C₄H₁₂Cl₂PtS₂ in P2₁/c, No. 14 (pressurized to 1.5 GPa) was studied in rVV10 (remark: doubtful: two programs disagree under rVV10), where its harmonic average of the effective mass of holes over crystal directions equals 8.503 m0.
Within rVV10, C10H6Te2 in P-1 is found to have a harmonic average of the effective mass of holes over crystal directions of 1.591 m0.
Within GGA-PBEsol, Y₃Ga₃In₂N₈ in P2/m, No. 10 (remark: doubtful) is found to have a harmonic average of the effective mass of holes over crystal directions of 0.807 m0.
InAl3Te4 in P63mc was studied in r²SCAN+D3(BJ), where its harmonic average of the effective mass of holes over crystal directions equals 0.354 m0 and its median energy of optical excitations equals 4.525 eV.
ReO3-type tungsten trioxide (pressurized to 5 GPa) was studied in LDA (remark: doubtful), where its harmonic average of the effective mass of holes over crystal directions equals 1.655 m0.
Within r²SCAN, Sr₃Ca₃HfO₈ in C2/m, No. 12 (-2% uniaxial strain parallel to [001]) (remark: doubtful) is found to have a harmonic average of the effective mass of holes over crystal directions of 1.203 m0.
Al₆Se₅S in P3m1, No. 156 (pressurized to 0.5 GPa) was studied in TASK, where its harmonic average of the effective mass of holes over crystal directions equals 0.656 m0.
MgVO₃ in Cmcm, No. 63 was studied in HSE06 (remark: doubtful), where its harmonic average of the effective mass of holes over crystal directions equals 5.862 m0.
Mg₃Bi₂S₂Cl₈ in C2/m, No. 12 was studied in PBEsol+D3(BJ) (remark: doubtful), where its harmonic average of the effective mass of holes over crystal directions equals 1.991 m0.
C15H10Se2 in P-1 was studied in r²SCAN, where its harmonic average of the effective mass of holes over crystal directions equals 5.159 m0.
Within mBJ, Ga₂AlP₃ in Cm, No. 8 ((010)-plane biaxial strain: +2%) is found to have a harmonic average of the effective mass of holes over crystal directions of 0.379 m0.
K₃TaSeTe₃ in R3m, No. 160 (+1% [0001] uniaxial strain, lateral dimensions fixed) was studied in GGA-PBEsol, where its harmonic average of the effective mass of holes over crystal directions equals 0.648 m0, its strain-induced change in total energy equals 0.258 meV atom⁻¹ and its σ (uniaxial, tension positive) equals 0.252 GPa.
calcium pyroniobate in C2/m, No. 12 ((001)-plane biaxial strain: +2%) was studied in GGA-PBEsol (remark: doubtful), where its harmonic average of the effective mass of holes over crystal directions equals 2.073 m0.
Within GGA-PBEsol, Li2GeTe3 in Cm (Cm order) is found to have a harmonic average of the effective mass of holes over crystal directions of 0.732 m0 and a total-energy difference E − E(ordered Imm2) of 24.14 meV atom⁻¹.
Within r²SCAN, BaSiN₂O₈ in C2/m, No. 12 (remark: doubtful) is found to have a harmonic average of the effective mass of holes over crystal directions of 2.092 m0.
Within LDA, Ge₂N₂O in Cmc2₁, No. 36 (-1% uniaxial strain parallel to [010]) is found to have a harmonic average of the effective mass of holes over crystal directions of 2.183 m0, a strain-induced change in total energy of 0.594 meV atom⁻¹ and a σ (uniaxial, tension positive) of -1.432 GPa.
Cd2MgS2Se in Imm2 was studied in LDA, where its harmonic average of the effective mass of holes over crystal directions equals 0.352 m0.
Within TASK, Pb3Be3S2Se4 in Cm (+1.5% uniaxial strain along [010]) is found to have a harmonic average of the effective mass of holes over crystal directions of 0.730 m0.
C₉H₉NO₂ in P-1, No. 2 ((001)-plane biaxial strain: -1.2%) was studied in r²SCAN+D3(BJ) (remark: doubtful), where its harmonic average of the effective mass of holes over crystal directions equals 7.251 m0.
Within revTPSS, tellurium dioxide in C2/c, No. 15 is found to have a harmonic average of the effective mass of holes over crystal directions of 0.995 m0.
Within r²SCAN, BaSiCl₆ in Fm-3m, No. 225 (remark: doubtful) is found to have a harmonic average of the effective mass of holes over crystal directions of 3.026 m0.
Within r²SCAN+D3(BJ), C₇H₈Te in P2₁, No. 4 is found to have a harmonic average of the effective mass of holes over crystal directions of 2.424 m0.
Within r²SCAN, scheelite lutetium orthovanadate ((110)-plane biaxial strain: -3.6%) (remark: doubtful) is found to have a harmonic average of the effective mass of holes over crystal directions of 1.891 m0.
Within r²SCAN, strontium orthovanadate in C2, No. 5 ((001)-plane biaxial strain: +1.6%) (remark: doubtful) is found to have a harmonic average of the effective mass of holes over crystal directions of 2.245 m0.